{"formula": "PrAlO3", "sg": "R-3c", "xc": "PBEsol+U", "remark": "doubtful: the run may have ended in a false, metastable or unconverged electronic or spin state", "calculated band gap Eg [eV]": 0.00}
{"formula": "CaMg2S3", "sg": "Immm", "xc": "GGA-PBEsol", "average volume per atom [Å³/atom]": 19.1}